DFT results

CCSD(T)//ωB97X-D3(BJ) predicts that Br-atom loss on electron ionization of gaseous SbBr₃ (products: SbBr₂⁺ + Br + 2 e⁻) (remark: not checked against measurements) has a thermochemical threshold energy at 0 K of 10.78 eV.